First-principles data

## LiHgO (No. 166)
r²SCAN results
magnetization M: 0.0 μB per atom

## Cs2TlBiF6 (P-3m1)
r²SCAN results
calculated density: 4.84 g/cc
energy above the convex hull of competing phases: 110 meV per atom
cohesive energy of the solid: 3.62 eV atom⁻¹

## Ti3B4C (No. 166)
GGA-PBE results
magnetization M: 0.0 μB per atom

## CdFeO2 (No. 12)
r2SCAN+U results
maximum local magnetic moment: 3.42 μ_B
magnetisation μ0M: 0.00 T
absolute value of the spin polarization at EF: 0.0 %
E(lowest non-FM order) − E(FM): -5 meV per magnetic atom

## MgPtGe (No. 216)
r²SCAN results
V/N: 18 Å^3/atom

## RbCa(OH)3 (No. 1)
r2SCAN+rVV10 results
energy above the convex hull of competing phases: 27 meV per atom

## Ba2Pb(AsO4)2 (R-3m)
r²SCAN results
formation energy: -2.2 eV atom⁻¹

## KMn2AsS (No. 65)
r²SCAN results
formation energy: -0.9 eV atom⁻¹